Q: What does PBE0 give for AsK2SbZn2 (#187)?
A: The calculated energy gap is 1.06 eV.

Task: estimate the HSE06 result for Al4As5Ga (#8).
Answer: calculated energy gap 2.10 eV

Task: estimate the evGW0@r2SCAN result for Ba2LaO6Ru (#148) (-0.75% (0001) biaxial strain) (remark: not the ground state).
Answer: calculated energy gap 2.10 eV

Q: What does HSE06 give for AsAu2S4Sb (#1) (-3% (010) biaxial strain)?
A: The calculated energy gap is 1.69 eV.